PBEsol run on (100) Mn₄NbP₂ surface [P4₂/mnm, no. 136], 10.0 Å thick (remark: doubtful) finished: near-Fermi-level density of states (DOS, window half-width ≈ 0.2 eV) = 0.881 states/eV per atom, spin polarization ratio near the Fermi energy = -6.42 %, max. atomic spin moment ms = 3.132 μB
PBEsol+SOC run on PdRhFe [P4/nmm, no. 129] finished: near-Fermi-level density of states (DOS, window half-width ≈ 0.2 eV) = 1.074 states/eV per atom, max. atomic spin moment ms = 2.744 μB, largest magnitude of the atomic orbital moment μL = 0.060 μB
HSE06 run on Co₂MnSe₆ [C2/m, no. 12], 2D slab, number of layers: 1 finished: near-Fermi-level density of states (DOS, window half-width ≈ 0.2 eV) = 0.277 states/eV per atom, spin polarization ratio near the Fermi energy = 8.27 %, max. atomic spin moment ms = 3.548 μB
PBEsol run on (110) NiIrO₄ surface [I4₁md, no. 109], 8.8 Å thick finished: near-Fermi-level density of states (DOS, window half-width ≈ 0.2 eV) = 0.745 states/eV per atom, spin polarization ratio near the Fermi energy = 1.55 %
BEEF-vdW run on (010) AlPt₅ surface [Cmmm, no. 65], 11.7 Å thick (remark: doubtful) finished: near-Fermi-level density of states (DOS, window half-width ≈ 0.2 eV) = 0.893 states/eV per atom
HSEsol run on CuIr₈ [I4/mmm, no. 139] finished: near-Fermi-level density of states (DOS, window half-width ≈ 0.2 eV) = 0.790 states/eV per atom
HSE06 run on GaCoZr₂ [P2₁/m, no. 11] finished: near-Fermi-level density of states (DOS, window half-width ≈ 0.2 eV) = 0.486 states/eV per atom
optB86b-vdW run on RuCr₈ [I4/mmm, no. 139] finished: near-Fermi-level density of states (DOS, window half-width ≈ 0.2 eV) = 0.993 states/eV per atom
BEEF-vdW run on (001) In₆Rh₄La surface [I4̄2m, no. 121], 14.9 Å thick finished: near-Fermi-level density of states (DOS, window half-width ≈ 0.2 eV) = 0.526 states/eV per atom
LDA run on (110) Pd₃Co surface [P4/mmm, no. 123], 7.6 Å thick finished: near-Fermi-level density of states (DOS, window half-width ≈ 0.2 eV) = 1.361 states/eV per atom, spin polarization ratio near the Fermi energy = -56.36 %, max. atomic spin moment ms = 2.073 μB
OFR2 run on NiCoRu₂ [P6̄m2, no. 187] finished: near-Fermi-level density of states (DOS, window half-width ≈ 0.2 eV) = 1.026 states/eV per atom, Fermi-surface average of vF = 3.544 10⁵ m/s, spin polarization ratio near the Fermi energy = 6.45 %, max. atomic spin moment ms = 1.088 μB
HSEsol run on TaHfSe₂Te₂ [P2/m, no. 10], 2D slab, 3 monolayers finished: near-Fermi-level density of states (DOS, window half-width ≈ 0.2 eV) = 0.373 states/eV per atom
WC run on (100) Zn₂MnN₃ surface [Cmc2₁, no. 36], 9.4 Å thick (remark: not the ground state) finished: near-Fermi-level density of states (DOS, window half-width ≈ 0.2 eV) = 0.249 states/eV per atom, spin polarization ratio near the Fermi energy = -13.13 %, max. atomic spin moment ms = 1.597 μB
optB88-vdW run on CuTa₅ [C2/m, no. 12] finished: near-Fermi-level density of states (DOS, window half-width ≈ 0.2 eV) = 0.834 states/eV per atom
PBEsol run on (010) Sc₂SbBi surface [Pbcm, no. 57], 7.2 Å thick finished: near-Fermi-level density of states (DOS, window half-width ≈ 0.2 eV) = 0.200 states/eV per atom
TM run on (100) Ga₂Co₂Y surface [P4/nmm, no. 129], 8.1 Å thick finished: near-Fermi-level density of states (DOS, window half-width ≈ 0.2 eV) = 0.888 states/eV per atom, spin polarization ratio near the Fermi energy = -10.09 %, max. atomic spin moment ms = 1.400 μB